{"formula": "C", "sg": "Fd-3m", "case": "interstitial Zn, charge -1, 1 unpaired electron", "xc": "HSE06", "remark": "from a small supercell, whose images affect the defect strongly", "smallest eigenvalue of the on-site force-constant matrix of Zn [eV/Å²]": 33.0, "on-site force constant of Zn along the intermediate principal axis [eV/Å²]": 38.9, "on-site force constant of Zn along the stiffest direction [eV/Å²]": 51.9}
{"formula": "zincblende aluminum arsenide", "case": "Zn_{Al} defect, charge -1", "xc": "r2SCAN", "direction-independent on-site spring constant k of zinc [eV/Å²]": 6.6}
{"formula": "4H-silicon carbide", "case": "Zn_{C} defect, 4H polytype, hexagonal (h) C site, neutral, 2 unpaired electrons", "xc": "r2SCAN", "smallest eigenvalue of the on-site force-constant matrix of Zn [eV/Å²]": 15.9, "on-site force constant of Zn along the intermediate principal axis [eV/Å²]": 15.9, "on-site force constant of Zn along the stiffest direction [eV/Å²]": 23.1}
{"formula": "zincblende GeSi", "case": "Zn_{i} defect, ordered model, neutral", "xc": "HSE06", "remark": "from a small supercell, whose images affect the defect strongly", "direction-independent on-site spring constant k of zinc [eV/Å²]": 6.0}
{"formula": "cubic boron nitride", "case": "zinc substituting for boron, charge +1, 2 unpaired electrons", "xc": "HSE06", "remark": "rough, as its spin state depends on the k-points", "smallest eigenvalue of the on-site force-constant matrix of Zn [eV/Å²]": 22.6, "on-site force constant of Zn along the intermediate principal axis [eV/Å²]": 22.6, "on-site force constant of Zn along the stiffest direction [eV/Å²]": 33.1}
{"formula": "corundum (alumina)", "case": "Zn_{Al} defect, charge -1", "xc": "PBEsol", "smallest eigenvalue of the on-site force-constant matrix of Zn [eV/Å²]": 8.8, "on-site force constant of Zn along the intermediate principal axis [eV/Å²]": 16.2, "on-site force constant of Zn along the stiffest direction [eV/Å²]": 16.2}
{"formula": "zinc-blende InAs", "sg": "F-43m", "case": "Zn on In's site, charge -1", "xc": "r2SCAN", "remark": "the host's gap nearly or wholly closes in this functional", "direction-independent on-site spring constant k of zinc [eV/Å²]": 5.4}
{"formula": "diamond cubic silicon", "sg": "Fd-3m", "case": "Zn_{Si} defect, neutral, 2 unpaired electrons", "xc": "PBEsol", "remark": "rough, as its electronic state depends on the k-points", "smallest eigenvalue of the on-site force-constant matrix of Zn [eV/Å²]": 6.4, "on-site force constant of Zn along the intermediate principal axis [eV/Å²]": 6.4, "on-site force constant of Zn along the stiffest direction [eV/Å²]": 9.4}
{"formula": "rutile tin dioxide", "case": "Zn_{Sn} defect, charge -2", "xc": "HSE06", "smallest eigenvalue of the on-site force-constant matrix of Zn [eV/Å²]": 5.6, "on-site force constant of Zn along the intermediate principal axis [eV/Å²]": 7.7, "on-site force constant of Zn along the stiffest direction [eV/Å²]": 11.9}
{"formula": "zincblende aluminum phosphide", "case": "Zn_{Al} defect, charge -1", "xc": "r2SCAN", "direction-independent on-site spring constant k of zinc [eV/Å²]": 7.1}
{"formula": "wurtzite BeO", "sg": "P63mc", "case": "Zn on Be's site, neutral", "xc": "PBEsol", "smallest eigenvalue of the on-site force-constant matrix of Zn [eV/Å²]": 17.9, "on-site force constant of Zn along the intermediate principal axis [eV/Å²]": 18.6, "on-site force constant of Zn along the stiffest direction [eV/Å²]": 18.6}
{"formula": "diamond-cubic Ge", "sg": "Fd-3m", "case": "Zn on Ge's site, charge -2", "xc": "PBEsol", "remark": "the host's gap nearly or wholly closes in this functional; sensitive to a small gap between the defect's levels", "direction-independent on-site spring constant k of zinc [eV/Å²]": 8.5}
{"formula": "corundum-type gallium oxide", "case": "Zn_{Ga} defect, charge -1", "xc": "r2SCAN", "smallest eigenvalue of the on-site force-constant matrix of Zn [eV/Å²]": 7.5, "on-site force constant of Zn along the intermediate principal axis [eV/Å²]": 13.4, "on-site force constant of Zn along the stiffest direction [eV/Å²]": 13.4}
{"formula": "cubic gallium phosphide", "case": "Zn_{i} defect, charge +2", "xc": "HSE06", "direction-independent on-site spring constant k of zinc [eV/Å²]": 6.1}